Calculated properties

ordered Mg<sub>0.5</sub>Zn<sub>0.5</sub> (P-6m2) by LDA => density of states within about 0.2 eV of the Fermi level 0.296 states/eV per atom, mean Fermi velocity 11.03 10⁵ m/s
Zn2SeTe (P3m1) by PBE => bulk modulus 49 GPa